With LDA + Kubo-Greenwood on PBEsol geometries, we obtain for W randomly substituted for Al in cubic NiAl (nickel monoaluminide) in Pm-3m (Al-site fraction 12%, overall site fraction 6.1/100, no phonons, direction-averaged) a residual resistivity ρ$_{0}$ of 86.8 μΩ·cm and a ρ$_{res}$/c (c = defect concentration) of 14 μΩ cm per % of sites.